Calculated properties

compound, symmetry, method, result
rhombohedral La2NCl, R-3m, MACE-MPA-0 (machine-learned potential), softest optical mode frequency at q = 0 (negative if unstable) 81.32 cm⁻¹
rhombohedral InBiSe3, R3m, r²SCAN+D3(BJ), softest optical mode frequency at q = 0 (negative if unstable) 39.18 cm⁻¹
tetragonal La2CuSiAl6, P4mm, PET-OMat-S (machine-learned potential), softest optical mode frequency at q = 0 (negative if unstable) 70.06 cm⁻¹
Cs2KAlCl6, Fm-3m, r2SCAN, softest optical mode frequency at q = 0 (negative if unstable) 32.81 cm⁻¹; one-third of the trace of the high-frequency dielectric tensor 2.593; long-wavelength index of refraction (isotropic average) 1.610; linear birefringence (e-ray index minus o-ray index) 0.000